compound	space group	theory	formation energy per atom [eV/atom]	expt.
ZnVN2	Pna21	r2SCANh	-0.7	-
Fe2NiO4	#46	HSE06	-1.7	Fe2NiO4 (trevorite, Fd-3m): formation enthalpy = -1070.5 kJ/mol (298 K)
Be2O(CN2)	P-4m2	r2SCAN+rVV10	-1.3	-
LiBaP	P63/mmc	HSEsol	-1.1	-
MnMo	#221	r2SCAN	0.2	-
Cu2MgO4	#227	r2SCAN+U	-1.3	-
In2Ni2O5	#15	r2SCAN+U	-1.6	-
Pt4Sb4Zr3	#121	r2SCAN	-1.0	-